r2SCAN + T-matrix and Boltzmann transport gives Ge_Al in wurtzite AlN [P6_3mc] (1E20 defects/cc, defect charge -1, free-carrier scattering off) (remark: this method missed its lab check on dopants that give free carriers; the defect's scattering is probably a little low) a κ_L (⊥ c, 300 K) of 105 W m⁻¹ K⁻¹ and a phonon thermal conductivity parallel to the c-axis at T = 300 K of 105 W m⁻¹ K⁻¹.
HSE06 (partly with r2SCAN force constants) + T-matrix and Boltzmann transport gives Pd_Ga in zinc-blende GaAs [F-43m] (defect charge -1, carrier-phonon scattering not included) (remark: the same calculation in r2SCAN missed its lab check on dopants that give free carriers; the defect's scattering is probably a little low; rough, as its electronic state depends on the k-points; rough, as an atom is too loosely held to be harmonic; the force constants are rough) a phononic thermal conductivity at 300 K with 1 × 10¹⁷ defects per cubic centimeter of 46.1 W m⁻¹ K⁻¹, a lattice thermal conductivity at 300 K for a defect concentration of 1 × 10¹⁸ cm⁻³ of 45.0 W m⁻¹ K⁻¹, a k_L (300 K, defect conc. 1e19 cm⁻³) of 38.3 W m⁻¹ K⁻¹, a lattice thermal conductivity at 300 K for a defect concentration of 1 × 10²⁰ cm⁻³ of 20.4 W m⁻¹ K⁻¹ and a lattice part of the thermal conductivity at 300 K with 1 × 10²¹ defects per cm³ of 6.63 W m⁻¹ K⁻¹.
PBEsol (partly with r2SCAN force constants) + T-matrix and Boltzmann transport predicts that P_i in α-Al2O3 [R-3c] (defect charge +3, conc. 1E20 cm-3, w/o free-carrier scattering, directional avg.) (remark: the same calculation in r2SCAN missed its lab check on dopants that give free carriers; the defect's scattering is probably a little low) has a lattice thermal conductivity κ_L at 300 K with the defect modeled as a massless force-constant perturbation of 26.0 W m⁻¹ K⁻¹.
HSE06 (partly with r2SCAN force constants) + T-matrix and Boltzmann transport predicts that Mo on C's site in 3C-SiC [F-43m] (charge +2, Mo relaxed off the site, no free-carrier scattering, 1e20 defects/cm³) (remark: the same calculation in r2SCAN missed its lab check on dopants that give free carriers; may not be converged in the phonon mesh; from a small supercell, whose images affect the defect strongly) has a lattice thermal conductivity κ_L at 300 K in the mass-only approximation for defect scattering of 216 W m⁻¹ K⁻¹.
PBEsol (partly with r2SCAN force constants) + T-matrix and Boltzmann transport gives O_Ge in α-Ge (q = -1, S = 1/2, O displaced into an interstitial-vacancy-like configuration, defect density 1e20 cm⁻³, without electron-phonon scattering) (remark: the same calculation in r2SCAN missed its lab check on dopants that give free carriers; leaves out scattering by the defect's spin or reorientation; from a small supercell, whose images affect the defect strongly; the host's gap nearly or wholly closes in this functional; rough, as an atom is too loosely held to be harmonic; the force constants are rough; sensitive to a small gap between the defect's levels) a 300 K lattice thermal conductivity with phonon MFPs boundary-limited to 20 nm of 4.68 W m⁻¹ K⁻¹, a 300 K lattice thermal conductivity with phonon MFPs boundary-limited to 100 nm of 7.19 W m⁻¹ K⁻¹ and a 300 K lattice thermal conductivity with phonon MFPs boundary-limited to 1000 nm of 9.89 W m⁻¹ K⁻¹.
PBEsol (partly with r2SCAN force constants) + T-matrix and Boltzmann transport gives Al on Ga's site in ZnInGaO4 [R3m] (ordered model, neutral, 1e20 defects/cm³, averaged over directions) (remark: the same calculation in r2SCAN missed its lab check; the real, disordered material conducts heat much less well) a lattice thermal conductivity κ_L at 300 K in the mass-only approximation for defect scattering of 22.7 W m⁻¹ K⁻¹ and a lattice thermal conductivity κ_L at 300 K including only the force-constant perturbation of the defect of 23.0 W m⁻¹ K⁻¹.
r2SCAN + T-matrix and Boltzmann transport gives Mn_i in cubic C [Fd-3m] (1E20 defects/cc, defect charge +1, free-carrier scattering off) (remark: this method missed its lab check on dopants that give free carriers; rough, as a distortion around the defect is nearly unstable) a lattice thermal conductivity κ_L at 300 K with the defect modeled as a massless force-constant perturbation of 388 W m⁻¹ K⁻¹.
r2SCAN + T-matrix and Boltzmann transport predicts that interstitial O in zinc-blende GaP [F-43m] (charge -2, no free-carrier scattering, 1e20 defects/cm³) (remark: this method missed its lab check on dopants that give free carriers; the defect's scattering is probably a little low) has a lattice thermal conductivity κ_L at 300 K with the defect modeled as a massless force-constant perturbation of 41.6 W m⁻¹ K⁻¹.
PBEsol (partly with r2SCAN force constants) + T-matrix and Boltzmann transport predicts that B_Be in wurtzite BeO [P6_3mc] (defect charge +1, conc. 1E20 cm-3, w/o free-carrier scattering, directional avg.) (remark: the same calculation in r2SCAN missed its lab check on dopants that give free carriers) has a lattice thermal conductivity κ_L at 300 K in the mass-only approximation for defect scattering of 368 W m⁻¹ K⁻¹.
HSE06 (partly with r2SCAN force constants) + T-matrix and Boltzmann transport predicts that C_Al in zinc-blende AlSb (1E20 defects/cc, defect charge +1, free-carrier scattering off) (remark: the same calculation in r2SCAN missed its lab check on dopants that give free carriers; the defect's scattering is probably a little low) has a 300 K lattice thermal conductivity with phonon MFPs boundary-limited to 20 nm of 4.32 W m⁻¹ K⁻¹, a 300 K lattice thermal conductivity with phonon MFPs boundary-limited to 100 nm of 9.42 W m⁻¹ K⁻¹ and a 300 K lattice thermal conductivity with phonon MFPs boundary-limited to 1000 nm of 19.4 W m⁻¹ K⁻¹.
PBEsol (partly with r2SCAN force constants) + T-matrix and Boltzmann transport gives Ge_In in wurtzite InN [P6_3mc] (1E20 defects/cc, defect charge +1, free-carrier scattering off) (remark: the same calculation in r2SCAN missed its lab check on dopants that give free carriers; the defect's scattering is probably a little low; the host's gap nearly or wholly closes in this functional) a κ_L (⊥ c, 300 K) of 66.0 W m⁻¹ K⁻¹ and a phonon thermal conductivity parallel to the c-axis at T = 300 K of 69.6 W m⁻¹ K⁻¹.
r2SCAN + T-matrix and Boltzmann transport predicts that As on Zr's site in monoclinic ZrO2 [P21/c] (charge -1, no free-carrier scattering, 1e20 defects/cm³, averaged over directions) (remark: this method missed its lab check on dopants that give free carriers; the defect's scattering is probably a little low; the host's anharmonic force constants fit less well than usual) has a lattice thermal conductivity κ_L at 300 K including only the force-constant perturbation of the defect of 9.63 W m⁻¹ K⁻¹.
HSE06 (partly with r2SCAN force constants) + T-matrix and Boltzmann transport gives Ni_Sn in cassiterite (SnO2) (neutral defect, directionally averaged) (remark: the same calculation in r2SCAN missed its lab check) a phononic thermal conductivity at 300 K with 1 × 10¹⁷ defects per cubic centimeter of 47.7 W m⁻¹ K⁻¹, a lattice thermal conductivity at 300 K for a defect concentration of 1 × 10¹⁸ cm⁻³ of 47.6 W m⁻¹ K⁻¹, a k_L (300 K, defect conc. 1e19 cm⁻³) of 46.6 W m⁻¹ K⁻¹, a lattice thermal conductivity at 300 K for a defect concentration of 1 × 10²⁰ cm⁻³ of 39.9 W m⁻¹ K⁻¹ and a lattice part of the thermal conductivity at 300 K with 1 × 10²¹ defects per cm³ of 22.7 W m⁻¹ K⁻¹.
PBEsol (partly with r2SCAN force constants) + T-matrix and Boltzmann transport gives K_Ga in wurtzite GaN [P6_3mc] (defects of charge -2, no scattering by free electrons or holes, mean over crystal directions) (remark: the same calculation in r2SCAN missed its lab check on dopants that give free carriers; the defect's scattering is probably a little low) a phononic thermal conductivity at 300 K with 1 × 10¹⁷ defects per cubic centimeter of 224 W m⁻¹ K⁻¹, a lattice thermal conductivity at 300 K for a defect concentration of 1 × 10¹⁸ cm⁻³ of 218 W m⁻¹ K⁻¹, a k_L (300 K, defect conc. 1e19 cm⁻³) of 181 W m⁻¹ K⁻¹, a lattice thermal conductivity at 300 K for a defect concentration of 1 × 10²⁰ cm⁻³ of 91.1 W m⁻¹ K⁻¹ and a lattice part of the thermal conductivity at 300 K with 1 × 10²¹ defects per cm³ of 29.1 W m⁻¹ K⁻¹.
HSE06 (partly with r2SCAN force constants) + T-matrix and Boltzmann transport gives Fe_Al in cubic AlAs (q = -1, S = 4/2, without phonon–carrier scattering, n_def = 1×10²⁰ cm⁻³) (remark: the same calculation in r2SCAN missed its lab check on dopants that give free carriers; the defect's scattering is probably a little low; leaves out scattering by the defect's spin or reorientation) a 300 K lattice thermal conductivity with phonon MFPs boundary-limited to 20 nm of 7.43 W m⁻¹ K⁻¹, a 300 K lattice thermal conductivity with phonon MFPs boundary-limited to 100 nm of 16.3 W m⁻¹ K⁻¹ and a 300 K lattice thermal conductivity with phonon MFPs boundary-limited to 1000 nm of 31.3 W m⁻¹ K⁻¹.
PBEsol (partly with r2SCAN force constants) + T-matrix and Boltzmann transport gives H_O in c-In2O3 (defect charge +1, carrier-phonon scattering not included) (remark: the same calculation in r2SCAN missed its lab check on dopants that give free carriers; the defect's scattering is probably a little low; rough, as an atom is too loosely held to be harmonic) a phononic thermal conductivity at 300 K with 1 × 10¹⁷ defects per cubic centimeter of 12.8 W m⁻¹ K⁻¹, a lattice thermal conductivity at 300 K for a defect concentration of 1 × 10¹⁸ cm⁻³ of 12.7 W m⁻¹ K⁻¹, a k_L (300 K, defect conc. 1e19 cm⁻³) of 12.3 W m⁻¹ K⁻¹, a lattice thermal conductivity at 300 K for a defect concentration of 1 × 10²⁰ cm⁻³ of 9.91 W m⁻¹ K⁻¹ and a lattice part of the thermal conductivity at 300 K with 1 × 10²¹ defects per cm³ of 5.46 W m⁻¹ K⁻¹.